Computed values

compound  system  method  remark  result
amorphous In-Ga-Zn-O (In:Ga:Zn = 5:1:3)  In atom (bonded to 6 O; to 5 O without the defect; 3.86 Å from the defect) at an O vacancy holding one H (charge +1; as H on metal; the missing O was bonded to 1 Ga and 2 Zn; nearest metals Ga at 1.9 Å, Zn at 2.0 Å, Zn at 2.3 Å, In at 3.0 Å and Ga at 3.4 Å)  LAK on r²SCAN geometries  such values missed their lab check, which had only other elements; a learned potential made the glass; the sign means little, as η is near 1  ¹¹⁵In quadrupole coupling C_Q (eQV_zz/h) -188 MHz
amorphous InGaZnO4 of low density (5.53 g/cm³)  In atom (bonded to 5 O at 2.03 to 2.22 Å), defect-free, quenched sample 1  r²SCAN with semicore states  such values missed their lab check, which had only other elements; a learned potential made the glass  ¹¹⁵In quadrupole coupling C_Q (eQV_zz/h) 247 MHz
amorphous oxide of In and Zn in the atomic ratio 1:3  In atom (bonded to 6 O; 3.95 Å from the defect) at an O vacancy (charge 0; the missing O was bonded to 2 In and 2 Zn; nearest metals Zn at 1.6 Å, Zn at 1.8 Å, In at 1.9 Å, In at 2.8 Å and Zn at 2.9 Å)  LAK on r²SCAN geometries  such values missed their lab check, which had only other elements; a learned potential made the glass; the sign means little, as η is near 1  ¹¹⁵In quadrupole coupling C_Q (eQV_zz/h) 161 MHz
amorphous In-Ga-Zn-O (In:Ga:Zn = 3:1:2)  In atom (bonded to 6 O at 2.12 to 2.40 Å), quenched sample no. 7, free of defects  HSE06 on r²SCAN geometries  such values missed their lab check, which had only other elements; a learned potential made the glass  ¹¹⁵In quadrupole coupling C_Q (eQV_zz/h) 317 MHz
amorphous In-Ga-Zn-O (In:Ga:Zn = 2:1:3)  In atom (bonded to 5 O; to 4 O without the defect; 3.79 Å from the defect) at interstitial H (charge -1; as H on metal; nearest metals Zn at 1.6 Å, Zn at 1.9 Å, Zn at 2.8 Å, Zn at 3.0 Å and In at 3.1 Å)  DFT (r2SCAN)  such values missed their lab check, which had only other elements; a learned potential made the glass; the structure isn't a minimum in HSE06; usually not the lowest form at this charge  ¹¹⁵In quadrupole coupling C_Q (eQV_zz/h) 140 MHz; asymmetry ηQ of the quadrupole coupling tensor 0.15
amorphous In-Ga oxide (In:Ga = 3:1)  In atom (bonded to 6 O; 2.31 Å from the defect) at an O vacancy holding one H (charge +1; as H on metal; the missing O was bonded to 3 In and 1 Ga; nearest metals Ga at 1.8 Å, In at 2.3 Å, In at 2.4 Å, In at 2.8 Å and In at 3.7 Å)  LAK on r²SCAN geometries  such values missed their lab check, which had only other elements; a learned potential made the glass  ¹¹⁵In quadrupole coupling C_Q (eQV_zz/h) -342 MHz
amorphous In-Ga-Zn oxide (In:Ga:Zn = 1:1:2)  In atom (bonded to 6 O; 3.76 Å from the defect) at interstitial H (charge +1; as a hydroxyl; nearest metals Ga at 2.4 Å, Zn at 2.5 Å, Zn at 2.6 Å, Zn at 2.8 Å and Ga at 2.9 Å)  LAK on r²SCAN geometries  such values missed their lab check, which had only other elements; a learned potential made the glass  ¹¹⁵In quadrupole coupling C_Q (eQV_zz/h) 161 MHz
amorphous In-Ga-Zn oxide (In:Ga:Zn = 2:1:1)  In atom (bonded to 4 O; to 5 O without the defect; 2.63 Å from the defect) at an O vacancy (charge 0; the missing O was bonded to 3 In and 1 Ga; nearest metals In at 1.8 Å, Ga at 1.9 Å, In at 2.6 Å, In at 3.4 Å and In at 3.6 Å)  HSE06 on r²SCAN geometries  such values missed their lab check, which had only other elements; a learned potential made the glass  ¹¹⁵In quadrupole coupling C_Q (eQV_zz/h) 353 MHz
amorphous In-Ga-Zn-O (In:Ga:Zn = 4:1:1)  In atom (bonded to 5 O and 1 H; to 5 O without the defect; 2.37 Å from the defect) at interstitial H (charge -1; as H on metal; nearest metals Zn at 1.7 Å, In at 2.3 Å, In at 2.4 Å, In at 2.5 Å and In at 3.0 Å)  LAK on r²SCAN geometries  such values missed their lab check, which had only other elements; a learned potential made the glass; usually not the lowest form at this charge; includes a lasting rearrangement of the glass  ¹¹⁵In quadrupole coupling C_Q (eQV_zz/h) -170 MHz
amorphous In-Ga-Zn-O (In:Ga:Zn = 5:1:6)  In atom (bonded to 6 O; 2.50 Å from the defect) at interstitial H (charge +1; as a hydroxyl; nearest metals Zn at 2.3 Å, In at 2.4 Å, In at 2.5 Å, Zn at 2.6 Å and In at 3.0 Å)  DFT (r2SCAN)  such values missed their lab check, which had only other elements; a learned potential made the glass  ¹¹⁵In quadrupole coupling C_Q (eQV_zz/h) -94 MHz; asymmetry ηQ of the quadrupole coupling tensor 0.89
amorphous In-Ga-Zn-O (In:Ga:Zn = 3:1:1)  In atom (bonded to 6 O at 2.10 to 2.35 Å), quenched sample no. 2, free of defects  r²SCAN with semicore states  such values missed their lab check, which had only other elements; a learned potential made the glass  ¹¹⁵In quadrupole coupling C_Q (eQV_zz/h) -292 MHz
amorphous oxide of In and Zn in the atomic ratio 2:1  In atom (neighbours O at 2.10, 2.14, 2.18, 2.30 and 2.50 Å; H at 1.83 Å; nearest metal In at 3.17 Å; 1.83 Å from the defect) at an O vacancy holding two H (charge +2; as one H on metal and a hydroxyl; the missing O was bonded to 4 In; nearest metals In at 2.1 Å, In at 2.2 Å, In at 2.7 Å, In at 3.1 Å and In at 3.5 Å)  HSE06 on r²SCAN geometries  such values missed their lab check, which had only other elements; a learned potential made the glass  ¹¹⁵In quadrupole coupling C_Q (eQV_zz/h) 373 MHz; asymmetry ηQ of the quadrupole coupling tensor 0.21
In2O3 in the amorphous phase  In atom (bonded to 6 O; 3.72 Å from the defect) at an O vacancy holding one H (charge +1; as H on metal; the missing O was bonded to 3 In; nearest metals In at 2.0 Å, In at 2.2 Å, In at 2.5 Å, In at 3.2 Å and In at 3.7 Å)  DFT (r2SCAN)  such values missed their lab check, which had only other elements; a learned potential made the glass  ¹¹⁵In quadrupole coupling C_Q (eQV_zz/h) 339 MHz; asymmetry ηQ of the quadrupole coupling tensor 0.15
amorphous In-Zn oxide (In:Zn = 1:5)  In atom (with a share of the trapped electrons; neighbours O at 2.08, 2.13 and 2.18 Å; nearest metal In at 2.98 Å; 1.76 Å from the defect) at an O vacancy (charge 0; the missing O was bonded to 3 In; nearest metals In at 1.8 Å, In at 1.9 Å, In at 2.3 Å, Zn at 3.1 Å and Zn at 3.2 Å)  DFT (r2SCAN)  such values missed their lab check, which had only other elements; a learned potential made the glass  ¹¹⁵In quadrupole coupling C_Q (eQV_zz/h) -214 MHz; asymmetry ηQ of the quadrupole coupling tensor 0.88
amorphous In-Ga-Zn-O (In:Ga:Zn = 10:1:1)  In atom (bonded to 6 O at 2.09 to 2.26 Å), quenched sample no. 3, free of defects  LAK on r²SCAN geometries  such values missed their lab check, which had only other elements; a learned potential made the glass  ¹¹⁵In quadrupole coupling C_Q (eQV_zz/h) 147 MHz
amorphous In-Ga-Zn-O (In:Ga:Zn = 2:1:2)  In atom (bonded to 5 O at 2.11 to 2.38 Å), quenched sample no. 4, free of defects  LAK on r²SCAN geometries  such values missed their lab check, which had only other elements; a learned potential made the glass  ¹¹⁵In quadrupole coupling C_Q (eQV_zz/h) -207 MHz
amorphous In-Ga-Zn-O (In:Ga:Zn = 4:2:3)  In atom (bonded to 6 O; 3.67 Å from the defect) at interstitial H (charge -1; as H on metal; nearest metals Zn at 1.6 Å, In at 2.1 Å, In at 2.9 Å, In at 3.0 Å and In at 3.1 Å)  DFT (r2SCAN)  such values missed their lab check, which had only other elements; a learned potential made the glass; usually not the lowest form at this charge  ¹¹⁵In quadrupole coupling C_Q (eQV_zz/h) -174 MHz; asymmetry ηQ of the quadrupole coupling tensor 0.21
amorphous In-Zn oxide (In:Zn = 1:1)  In atom (bonded to 6 O at 2.12 to 2.41 Å), defect-free, quenched sample 3  HSE06 on r²SCAN geometries  such values missed their lab check, which had only other elements; a learned potential made the glass  ¹¹⁵In quadrupole coupling C_Q (eQV_zz/h) 212 MHz
amorphous In-Ga-Zn-O (In:Ga:Zn = 2:2:1)  In atom (bonded to 6 O at 2.11 to 2.35 Å), quenched sample no. 3, free of defects  DFT (r2SCAN)  such values missed their lab check, which had only other elements; a learned potential made the glass  ¹¹⁵In quadrupole coupling C_Q (eQV_zz/h) 178 MHz; asymmetry ηQ of the quadrupole coupling tensor 0.37
amorphous In-Ga-Zn-O (In:Ga:Zn = 1:3:2)  In atom (bonded to 5 O; 3.32 Å from the defect) at an O vacancy holding one H (charge +1; as H on metal; the missing O was bonded to 1 In and 2 Ga; nearest metals Ga at 1.9 Å, Ga at 1.9 Å, In at 2.7 Å, Zn at 3.4 Å and In at 3.5 Å)  DFT (r2SCAN)  such values missed their lab check, which had only other elements; a learned potential made the glass  ¹¹⁵In quadrupole coupling C_Q (eQV_zz/h) -236 MHz; asymmetry ηQ of the quadrupole coupling tensor 0.59